Calculated properties

We ran GGA-PBEsol on manganese on the Ru sublattice at the Σ3 (112)[1-10] symmetric tilt grain boundary in RuAl with the CsCl structure (GB solute coverage = 1.15 atoms nm⁻²) and found that its Mn dopant magnetic moment is 2.95 μB.
We ran LDA on the manganese-containing Σ = 3 (111)[1-10] symmetrical tilt (coherent twin) boundary in face-centred cubic Cu (replacing Cu, 6.02 solute atoms per nm²) (remark: the solute's site lies off the boundary plane) and found that its Mn dopant magnetic moment is 3.21 μB.
We ran LDA on Mn solute at the Σ19(116)[1-10] symmetric tilt GB in bcc Mo (replacing Mo, 3.27 solute atoms per nm²) (remark: the functionals differ on the solute's moment) and found that its Mn dopant magnetic moment is 0.00 μB.